Simulation summary

crystal & case & functional & remark & E$_{a}$,rev (from adsorbed products) [eV] \\
\hline
Si(111), with one OH on each top Si atom & etch step (*Si)3Si(OH) + H2O(g) + H2O(g) → (*Si)2Si(OH)2 + *SiH + H2O(g) (H2O breaking the Si-Si back bond, with a second H2O as the proton's relay), 1.15 nm² cell & HSE06-D3(BJ)//r²SCAN+rVV10 with a CCSD(T) cluster correction & r2SCAN+rVV10 missed its lab check on barriers; a barrierless path may exist; a higher saddle may lie on the way; the saddle covers only a later part of the step; the saddle covers only part of the step & 2.21 \\